Q: What does SevenNet-0 (machine-learned potential) give for BiTeO in I4/mmm (remark: doubtful: it relaxed to a cell whose proportions differ from the given one's by over 8%; without LO-TO splitting)?
A: The highest-frequency Γ mode without LO–TO splitting is 342 1/cm.

Task: estimate the r²SCAN result for InAlBP₃ in #156 (constrained to the InAlBAs₃ lattice) (remark: without LO-TO splitting).
Answer: highest-frequency Γ mode without LO–TO splitting 648 1/cm